Computed values

| crystal | space group | case | functional | remark | density of states within about 0.4 eV of the Fermi energy [states/eV per atom] |
|---|---|---|---|---|---|
| Au$_{5}$Ag$_{4}$In$_{3}$ | No. 8 | neutral antisite Au on the Ag sublattice (next to 3 Ag, 6 Au and 3 In), 36-atom cell | r2SCAN+SOC | doubtful | 0.259 |
| Sc$_{2}$PdAu | No. 123 | neutral antisite Au on the Sc sublattice, 32-atom cell | HISS | - | 0.472 |